First-principles data

Q: What does HSE06 give for cubic RhPSe [#198]?
A: The calculated bandgap energy is 1.85 eV.

Q: What does HSE06 give for cubic Li2CaPb [#225]?
A: The calculated bandgap energy is 0.00 eV.